1. low-density amorphous InGaZnO4 (4.75 g/cm³), Zn atom (bonded to 4 O at 1.92 to 2.01 Å), pristine, quenched model 8: HSE06 on r2SCAN geometries (remark: such values missed their lab check; a learned potential made the glass) zinc-67 quadrupolar coupling C_Q 33.1 MHz